According to DFT (r2SCAN), Sb migration by the vacancy mechanism in NbB2 (space group P6/mmm) (on Nb's site, paired with a vacancy of Nb) (remark: this method missed its lab check; the ideal crystal is unstable in this method) has an activation energy for diffusion with a frozen-in vacancy concentration of 4.58 eV.
According to DFT (r2SCAN), vacancy-assisted Re migration in divanadium nitride (space group P-31m) (on V's site, paired with a vacancy of V) (remark: this method missed its lab check) has an activation energy for diffusion with a frozen-in vacancy concentration of 2.96 eV.
According to PBEsol on r2SCAN geometries, vacancy-assisted Ca migration in Ni2Al3 (space group P-3m1) (on Ni's site, paired with a vacancy of Ni) (remark: the same calculation in r2SCAN missed its lab check; an upper bound) has an activation energy for diffusion with a frozen-in vacancy concentration of 0.85 eV.
At the RPBE on r2SCAN geometries level, vacancy-assisted Sb migration in ScAl (space group Pm-3m) (on Sc's site, paired with a vacancy of Sc) (remark: the same calculation in r2SCAN missed its lab check; the whole cell distorts, so it may depend on the cell's size; may not be converged with the cell's size; an upper bound) shows an activation energy for diffusion with a frozen-in vacancy concentration of 0.51 eV.
According to optB86b-vdW on r2SCAN geometries, vacancy-assisted Pd migration in hafnium nitride (space group Fm-3m) (on Hf's site, paired with a vacancy of Hf) (remark: the same calculation in r2SCAN missed its lab check) has an activation energy for diffusion with a frozen-in vacancy concentration of 2.99 eV.
According to optB86b-vdW on r2SCAN geometries, Rh migration by the vacancy mechanism in TaSi2 (space group P6222) (on Ta's site, paired with a vacancy of Ta) (remark: the same calculation in r2SCAN missed its lab check; an upper bound; a lower path may be missing) has an activation energy for diffusion with a frozen-in vacancy concentration of 5.04 eV.
According to optB86b-vdW on r2SCAN geometries, vacancy-assisted Sc migration in niobium disilicide (space group P6222) (on Nb's site, paired with a vacancy of Nb) (remark: the same calculation in r2SCAN missed its lab check; an upper bound) has an activation energy for diffusion with a frozen-in vacancy concentration of 4.73 eV.
According to DFT (r2SCAN), vacancy-assisted vanadium migration in titanium silicon carbide (space group P63/mmc) (on Si's site, paired with a vacancy of Si) (remark: this method missed its lab check) has an activation energy for diffusion with a frozen-in vacancy concentration of 1.11 eV.
According to optB86b-vdW on r2SCAN geometries, vacancy-assisted Y migration in cobalt disilicide (space group Fm-3m) (on Co's site, paired with a vacancy of Co) (remark: the same calculation in r2SCAN missed its lab check) has an activation energy for diffusion with a frozen-in vacancy concentration of 1.02 eV.
At the PBEsol on r2SCAN geometries level, Bi migration by the vacancy mechanism in Ti2CN (space group I41/amd) (an ordered alloy, on Ti's site, paired with a vacancy of Ti) (remark: the same calculation in r2SCAN missed its lab check) shows an activation energy for diffusion with a frozen-in vacancy concentration of 3.94 eV.
According to PBEsol on r2SCAN geometries, vacancy-assisted Au migration in RuTi (space group Pm-3m) (on Ti's site, paired with a vacancy of Ti) (remark: the same calculation in r2SCAN missed its lab check; may not be converged with the cell's size; an upper bound) has an activation energy for diffusion with a frozen-in vacancy concentration of 3.07 eV.
At the PBEsol on r2SCAN geometries level, vacancy-assisted Mn migration in zirconium disilicide (space group Cmcm) (on Zr's site, paired with a vacancy of Zr, axes c < a < b) (remark: the same calculation in r2SCAN missed its lab check) shows an activation energy for diffusion with a frozen-in vacancy concentration of 3.84 eV.